Crystal & Theory & Remark & Intrinsic activation energy of the surface step, from the adsorbed reactant [eV] & Transition-state energy referenced to the vapour-phase reactant [eV] \\
\hline
RuF₅* dissociation to RuF₄* + F* on the RuAl(110) surface exposing both Al and Ru & RPBE//rev-vdW-DF2 & it probably has a faster way to split; further bonds break past the saddle & 0.04 & -3.78 \\